Computed values

1. hexagonal TaMoCN(11-20) (P-6m2, no. 187), 7.3 Å thick film: DFT (r2SCAN) density of states within about 0.2 eV of the Fermi level 0.462 states/eV per atom
2. orthorhombic intermetallic NbW3 (Cmmm, no. 65): revPBE density of states within about 0.2 eV of the Fermi level 0.406 states/eV per atom